Computed values

Formula & Symmetry & System & Theory & Remark & Result \\
\hline
HfO2 & Pca21 & F on O's site next to Y on Hf's site, charge -1, spin 1/2, on the O site with 3 Hf at a mean 2.10 Å, about C1 symmetry, nucleus: Hf with 7 O at 2.06 to 2.22 Å, 3.38 Å from the atom with the most spin & PBEsol on HSE06 geometries & hardly checked against measurements for such a metal; this charge is never the stable one; the electron may be partly the host's own; the orbital term is left out, and may be large; the isotropic part lacks core polarization & isotropic component of the ¹⁷⁷Hf hyperfine tensor 29.0 MHz; dipolar ¹⁷⁷Hf hyperfine coupling constant T (A∥ = a_iso + 2T) -1.12 MHz \\
aluminum nitride (AlN) & - & molybdenum on the aluminum site (Mo_Al), charge +1, spin 1, about C3v symmetry, nucleus: N with 3 Al at 1.91 Å and 1 Mo at 2.06 Å, 2.06 Å from the atom with the most spin & r²SCAN on HSE06 geometries & - & quadrupolar coupling constant C_Q for nitrogen-14 0.80 MHz; integrated spin magnetization in the atom's Voronoi volume 0.088 electrons \\